Simulation summary

According to LDA, ordered CaAl1.5Ga0.5Te4 (C2) (remark: doubtful: it includes the strain energy of another functional's geometry) has a heat of formation of -0.65 eV atom⁻¹.
At the MACE-MPA-0 (machine-learned potential) level, CdPtAu6 intermetallic (I4/mmm) shows a GH of 24.54 GPa, a polycrystalline Young's modulus (Hill) of 69.36 GPa, a single-crystal elastic constant C11 of 155.5 GPa, a single-crystal elastic constant C12 of 124.7 GPa, a single-crystal elastic constant C13 of 121.9 GPa and a single-crystal elastic constant C33 of 151.7 GPa.
According to r2SCAN+D3(BJ), vacancy-ordered double perovskite rubidium hexabromopalladate(IV) (Fm-3m) has a GH of 9.08 GPa, a polycrystalline Young's modulus (Hill) of 23.29 GPa and a νH of 0.283.
At the HSE06 level, MgSnS2 (P4/nmm) (on the lattice of MgSnSe2) shows an optical reflectance for 589 nm light of 35.34 %, a n(589 nm) of 3.759, a n(193 nm) of 1.902 and a k (193 nm) of 1.689.
At the mBEEF level, CaPt2Au4 intermetallic (I4/mmm) (+2.4% uniaxial strain along [110]) shows an average DOS within approximately ±0.2 eV of the Fermi level of 0.406 states/eV per atom.
According to GGA-PBEsol, HgSbP (R3m) has a bulk elastic modulus of 27 GPa.
At the GGA-PBEsol level, Ti5Co3 intermetallic (P4/mmm) shows a net magnetization of 0.06 Bohr magnetons per atom.
According to MACE-MPA-0 (machine-learned potential), the strontium gold oxide SrAuO2 (R-3m) has a volume of 20.4 Å³ per atom.
According to LAK, Mo2Al3 intermetallic (I4/mmm) (at 6 GPa) has an average DOS within approximately ±0.2 eV of the Fermi level of 0.438 states/eV per atom.
According to HSE06, Rb2LiSbF6 (Fm-3m) has a calculated electronic band gap of 5.45 eV.
At the B1WC level, the vanadium silver oxide V2AgO6 (P-1) shows a maximum site-projected spin moment of 0.493 Bohr magnetons.
At the r2SCAN+rVV10 level, VPt4S6Se4 (P3m1) shows a volume of 19.6 Å³ per atom.